Simulation summary

crystal; symmetry; case; method; 100 × F_cubic/F_harmonic at classical thermal displacements; percent 4-phonon contribution to τ⁻¹ of heat-carrying phonons; wave-like tunneling share of κL in percent
MgBiO2F; P4mm; evaluated at temperature T = 600 K; r2SCAN+rVV10; 21; 25; 11
SrBaAs4; Pm; evaluated at temperature T = 300 K; r2SCAN+rVV10; 21; 6; 3